Computed values

Calculations on Ni2In-type GaMnNi with the RPA on formation and cohesion (on r2SCAN's orbitals) yield an atomisation energy per atom within the random phase approximation (RPA) of 3.50 eV/atom.
With the RPA on formation and cohesion (on r2SCAN's orbitals), we obtain for intermetallic RhPt3 (I4/mmm) an atomisation energy per atom within the random phase approximation (RPA) of 5.61 eV/atom and a ΔE_f^RPA of -0.014 eV/atom.
Calculations on the zirconium niobium indium carbide ZrNb3In2C2 (P3m1) with the RPA on formation and cohesion (on r2SCAN's orbitals) yield an atomisation energy per atom within the random phase approximation (RPA) of 6.35 eV/atom.
With the RPA on formation and cohesion (on r2SCAN's orbitals), we obtain for the sodium aluminum selenide NaAlSe2 (I4/mcm) an atomisation energy per atom within the random phase approximation (RPA) of 3.51 eV/atom and a ΔE_f^RPA of -1.27 eV/atom.
Calculations on Cu8Ga (I4/mmm) with the RPA on formation and cohesion (on r2SCAN's orbitals) yield an atomisation energy per atom within the random phase approximation (RPA) of 3.26 eV/atom and a ΔE_f^RPA of -0.062 eV/atom.